Calculated properties

| crystal | space group | case | functional | remark | result |
|---|---|---|---|---|---|
| amorphous SiO2 with a surface concentration of 1.4 free –OH sites/nm² | - | etch step (*O)3Si(OH) + HF(g) → (*O)2SiF(OH) + *OH (HF breaking the Si-O back bond), at the Si that starts bonded to O at 1.62, O at 1.63, O at 1.65 and O at 1.66 Å, whose 1.66 Å bond breaks, 1.45 nm² cell | RPBE//r2SCAN+rVV10 | r2SCAN+rVV10 missed its lab check on barriers; one patch of a glass that a learned potential made; one site of one small amorphous model; the surface is metastable, as it has a lower form | barrier height ΔE‡ above the adsorbed pre-reaction complex 0.92 eV; energy of the transition state with respect to the infinitely separated reactants 0.81 eV; backward barrier 2.18 eV |
| Sn adatom defect in free-standing monolayer WSe2 (2H phase) | - | - | dielectric-dependent range-separated hybrid r2SCAN | such values missed their lab check | trap level E_t − E_v (2+/+) -0.05 eV; trap depth E_c − E_t (2+/+) 2.63 eV; (+2/+1) transition level referenced to vacuum -5.82 eV; trap level E_t − E_v (+/0) 0.92 eV; trap depth E_c − E_t (+/0) 1.65 eV; (+1/0) transition level referenced to vacuum -4.84 eV |
| Hf0.5Zr0.5O2 (polar orthorhombic Pca2₁) doped with Gd on 6.25% of the cation sublattice and charge-balanced by vacancies on 1.56% of O sites | - | (001) film at +2% biaxial strain, one quasi-random Hf15Zr15Gd2O63 cell, single domain, axis 1 the long one and 3 along the polarization as counted from fluorite | DFT (LDA) | not checked against measurements | e33 -2.07 C/m2; e31 -1.96 C/m2; e32 -1.69 C/m2; e15 -0.38 C/m2; e24 0.56 C/m2 |
| IGZO | P2/m | Ga self-interstitial (Ga_i), Ga and Zn ordered in rows, charge +3, atom: Ga with 5 O at 1.86 to 2.05 Å and 1 Zn at 2.61 Å, part of the defect | r2SCAN ΔSCF | such values missed their lab check, which had only other elements; metastable, as the same atoms form a lower defect | Ga 2p core-level shift (CLS) referenced to the ideal bulk crystal 1.35 eV; Ga 2p initial-state CLS vs. defect-free bulk 1.38 eV; ΔE_B(Ga 2p) due to final-state effects (vs. the pristine host) -0.03 eV |
| ScAl7N8 | Cm | Ni on Al's site, an ordered alloy, on the 2a site with 4 N neighbours at a mean 1.91 Å, in the growth that favours it most, with chemical potentials relative to the elements of 0 eV for Ni and -2.23 eV for Al | r2SCAN with HSE06 band edges | the host itself is unstable; the chemical potentials are unsure; an unsure finite-size correction; not checked against measurements | E_f(q = +3, E_F = E_VBM) 1.64 eV; E_f(q = -3, E_F = E_VBM) 14.87 eV |
| gaseous WHCl5⁻ | - | doublet, anion of: pentachlorohydridotungsten | ωB97X-D3(BJ) | - | zero-point energy E_ZP 0.363 eV; lowest vibrational frequency in the harmonic approximation 39 cm^-1; highest harmonic vibrational frequency 2073 cm^-1 |
| gaseous Re(NH2) | - | name: amidorhenium | ωB97M-V//ωB97X-D3(BJ) | not checked against measurements; a structure keeps a stray imaginary mode | adiabatic electron affinity 0.67 eV |
| diamond cubic silicon | Fd-3m | B in an interstitial position (B_i), charge +1, C3v symmetry, local vibrational mode: the only one | PBEsol at r2SCAN's lattice | - | harmonic frequency calculated in the 64-atom host supercell with one k-point 693 cm^-1 |